Formula & Space group & Case & Functional & Surface energy γ [J/m²] \\
\hline
Sc$_2$Se$_3$ (010) & P2$_1$/m & 7.6-Å-thick slab & r2SCAN & 0.7 \\